DFT results

| Formula | Space group | Case | Method | Result |
|---|---|---|---|---|
| orthorhombic AgCKO$_3$ | Pcca | Ge replacing C, 25% Ge doping | DFT-PBEsol | calculated maximum gap around the Fermi energy 2.015 eV; calculated energy separation between the highest filled and lowest empty states 2.015 eV |
| tetragonal Al$_2$CaGa$_2$ | P4/nmm | (100) face, d$_{slab}$ = 8.6 Å | WC | DOS within ~0.2 eV of E$_F$ 0.400 states/eV per atom |
| hexagonal CuPt$_2$ | P6$_3$/mmc | (0001) face, d$_{slab}$ = 19.7 Å | DFT-r2SCAN | work function φ 5.73 eV |
| monoclinic Ga$_2$STe | Cm | neutral Ga vacancy (site 1 of 6), 36-atom supercell | DFT (LDA) | calculated maximum gap around the Fermi energy 1.121 eV; calculated energy separation between the highest filled and lowest empty states 0.000 eV |